Simulation summary

Calculations on La₂GdO₃ [P3̄m1] with DFT-r2SCAN yield a lowest optical phonon at the zone centre (negative if imaginary) of 92.76 cm⁻¹.

With MACE-MPA-0 (machine-learned potential), we obtain for NiCoZr₂Sb₂ [I4̄2d] a lowest optical phonon at the zone centre (negative if imaginary) of 110.9 cm⁻¹.

Calculations on V₂Se₃ [Cm] with DFT-r2SCAN yield a lowest optical phonon at the zone centre (negative if imaginary) of 84.22 cm⁻¹.

With PET-OMAD-S (machine-learned potential), we obtain for V4W3 [I4/mmm] a lowest optical phonon at the zone centre (negative if imaginary) of 52.04 cm⁻¹.

With PET-OMat-S (machine-learned potential), we obtain for AlMo₂Ti₃ [P4/mmm] a lowest optical phonon at the zone centre (negative if imaginary) of 64.81 cm⁻¹.

Calculations on CdPb₃S₄ [Imm2] with DFT-PBEsol yield a lowest optical phonon at the zone centre (negative if imaginary) of 19.13 cm⁻¹.

Calculations on VNbO4 [Pmma] with PET-OMat-S (machine-learned potential) yield a lowest optical phonon at the zone centre (negative if imaginary) of 39.23 cm⁻¹.

With DFT-PBEsol, we obtain for In3GaPSb3 [Cm] a lowest optical phonon at the zone centre (negative if imaginary) of 31.49 cm⁻¹.

With DFT-PBEsol, we obtain for Nb₂LaO₆ [C2/m] a lowest optical phonon at the zone centre (negative if imaginary) of 64.67 cm⁻¹.

Calculations on GaRh₂CaSi [I4mm] with DFT-PBEsol yield a lowest optical phonon at the zone centre (negative if imaginary) of 152.7 cm⁻¹.

With EAM (force field), we obtain for Ti2Fe3Pt4 [C2/m] a lowest optical phonon at the zone centre (negative if imaginary) of 63.37 cm⁻¹.

With DFT-PBEsol, we obtain for GaBP2 [P3m1] a lowest optical phonon at the zone centre (negative if imaginary) of 66.95 cm⁻¹.

With PET-OMat-S (machine-learned potential), we obtain for IrCu3 [P4/nmm] a lowest optical phonon at the zone centre (negative if imaginary) of 60.91 cm⁻¹.

Calculations on AgCoHf₄ [P4/mmm] with DFT-PBEsol yield a lowest optical phonon at the zone centre (negative if imaginary) of 51.91 cm⁻¹.

Calculations on AlWNbTi [P4mm] with DFT-PBEsol yield a lowest optical phonon at the zone centre (negative if imaginary) of 154.8 cm⁻¹.

Calculations on Ag3MnF7 [Cm] with PET-OMat-S (machine-learned potential) yield a lowest optical phonon at the zone centre (negative if imaginary) of 38.08 cm⁻¹.

With MACE-MPA-0 (machine-learned potential), we obtain for Ta₃Te₄ [P6₃/m] a lowest optical phonon at the zone centre (negative if imaginary) of 39.56 cm⁻¹.

Calculations on Co₃Mo₂Si₄ [Imm2] with SevenNet-l3i5 (machine-learned potential) yield a lowest optical phonon at the zone centre (negative if imaginary) of 111.5 cm⁻¹.

With MACE-MPA-0+D3(BJ) (machine-learned potential), we obtain for ordered In₀.₂Al₀.₈P₀.₄As₀.₆ [Imm2] a lowest optical phonon at the zone centre (negative if imaginary) of 55.35 cm⁻¹.

With PET-OMat-S (machine-learned potential), we obtain for CrW₄V₅ [P4/mmm] a lowest optical phonon at the zone centre (negative if imaginary) of 35.93 cm⁻¹.

With DFT-PBEsol, we obtain for PtMoHf₂Si₂ [Pmn2₁] a lowest optical phonon at the zone centre (negative if imaginary) of 85.33 cm⁻¹.

With PET-OMat-S (machine-learned potential), we obtain for CoMnVSi [F4̄3m] a lowest optical phonon at the zone centre (negative if imaginary) of 238.5 cm⁻¹.

Calculations on Ga₄CoRh₂La [R3̄m] with SevenNet-0 (machine-learned potential) yield a lowest optical phonon at the zone centre (negative if imaginary) of 64.22 cm⁻¹.

Calculations on Hf2FeCu [P4/mmm] with DFT-r2SCAN yield a lowest optical phonon at the zone centre (negative if imaginary) of 81.51 cm⁻¹.